[r²SCAN+D3(BJ)] NbW₂S₅Te [Cm, No. 8]: lattice constant a = 12.74 Å, lattice constant b = 3.296 Å, lattice constant c = 9.977 Å, density = 6.996 g/cm³, mean distance to the nearest neighbour = 2.444 Å, β of the conventional cell = 122.0 °
[PET-MAD-S 1.6 (machine-learned potential)] LaIr₂In₂ [I4/mmm, No. 139]: elastic constant C44 = 13.74 GPa, Poisson's ratio (Hill average) = 0.409, longitudinal speed of sound in a polycrystal = 3.533 km/s, transverse speed of sound in a polycrystal = 1.388 km/s, elastic Debye temperature = 167.1 K
[GGA-PBEsol] Ta₃Mo₂Rh [P4/mmm, No. 123]: lowest optical phonon at the zone centre (negative if imaginary) = 71.93 cm⁻¹
[GGA-PBEsol] Co₂FeSi [Fm3̄m, No. 225], In substituting for Fe, site fraction 1/8: substitution energy = 1.6 eV
[WC] InAu₂Sb [P4/mmm, No. 123], Ge substituting for Sb, site fraction 1/8: density of states within about 0.4 eV of the Fermi level = 0.419 states/eV per atom
[r²SCAN] Ca₂IrRh₃ [R3̄m, No. 166], neutral Rh on the Ir site, 24-site supercell: mean outward shift of the defect site's first shell of neighbours = 0.022 Å, largest shift of a host atom = 0.049 Å
[HSE06] CaRh₂GaSi [P4/nmm, No. 129], Zn substituting for Ga, site fraction 1/6: density of states within about 0.4 eV of the Fermi level = 0.272 states/eV per atom
[r²SCAN] KCdFCl₂ [P2₁/m, No. 11]: mean electron mass = 0.51 electron masses
[HSE06+D3(BJ)] ZrSeTe [C2/m, No. 12], nanosheet, 2-layer: electron affinity = 4.9 eV
[HSE06] Pb₆S₅(110) surface [C2/m, No. 12], slab thickness = 17.6 Å (remark: doubtful: it includes the strain energy of another functional's geometry): surface energy = 0.3 J/m²
[GGA-PBEsol] In₅Ga₃P₈ [P1, No. 1], Pb substituting for In (site 1 of 5), site fraction 1/10: substitution energy = 1.6 eV
[HSE06] Fe4Al3B2 [P4/mmm], Co substituting for Fe (14-fold site), 1 in 16: density of states within about 0.4 eV of the Fermi level = 0.129 states/eV per atom